First-principles data

When the reaction TiI4 → TiI3* + I* at a full inhibitor layer of aniline (bound by aniline → C6H6N* + ½ H2; 1.9 per nm²), less one molecule per cell, on Ru (0001), bare (simulation cell cross-section 1.57 nm²) is calculated with r²SCAN+rVV10 (remark: an unconfirmed saddle; other bonds change too), the partial charge of the reacting Ru atom at the transition state from Bader analysis is 0.01 e, the partial charge of the reacting Ti atom at the transition state from Bader analysis is 1.42 e and the partial charge of the reacting I atom at the transition state from Bader analysis is -0.26 e.